Computed values

clean GaP(110), reaction H2Se(g) → SeH* + H* (dissociative adsorption; SeH goes to the Ga atom and H to the P atom) at two bonded surface atoms (bare Ga and bare P), 1.25 nm² cell; r2SCAN+rVV10; saddle-point distance R(Se···Ga) of the bond formed in the reaction 2.52 angstrom; saddle-point distance R(H···P) of the bond formed in the reaction 1.69 angstrom; saddle-point distance R(Se···H) of the bond broken in the reaction 1.86 angstrom; lower bound for the imaginary frequency ν‡ at the saddle point 777 cm⁻¹